[PBEsol+D3] digallium pentatelluride [Cmc2_1, #36] (remark: doubtful): electron band mass = 0.32 m₀
[HISS] Cd2HgTe3(010) surface [Cc, #9], 6.9-Å-thick slab: ionization energy = 5.89 eV